First-principles data

| formula | system | theory | remark | result |
|---|---|---|---|---|
| decomposition of surface-bound MoO<sub>2</sub>F<sub>2</sub> to surface-bound MoO<sub>2</sub>F and F on Mo(110) with 10.7 coadsorbed O atoms per nm² | cell cross-section 1.12 nm^2 | r²SCAN+rVV10//rev-vdW-DF2 | the same calculation in rev-vdW-DF2 missed its lab check on clean surfaces' barriers; the layer has a lower arrangement that the search missed; the layer rearranges into a higher form than its reference, and a lower one may exist | E<sub>TS</sub> relative to the gas-phase reactant -2.82 eV; transition-state destabilisation relative to the clean surface, both energies referenced to the gas (positive = less stable) 1.29 eV |
| IrCl(CO)<sub>3</sub>(a) → IrCl(CO)<sub>2</sub>(a) + CO(a) on Ir(111) precovered with 5.8 × 10¹⁴ NH/cm² | cell cross-section 1.03 nm^2 | rev-vdW-DF2 | this method missed its lab check on clean surfaces' barriers; the layer rearranges into a higher form than its reference, and a lower one may exist | E<sub>TS</sub> relative to the gas-phase reactant -2.51 eV; transition-state destabilisation relative to the clean surface, both energies referenced to the gas (positive = less stable) 0.80 eV |
| reaction (CH3)2NNH2* → N(CH3)2* + NH2* on Ru(0001) precovered with 1.3 dmbd per nm² | 1.59 nm² cell, dmbd: 2,3-dimethylbutadiene | rev-vdW-DF2 | this method missed its lab check on clean surfaces' barriers; any barrier to entering the layer is left out | E<sub>TS</sub> relative to the gas-phase reactant -1.14 eV |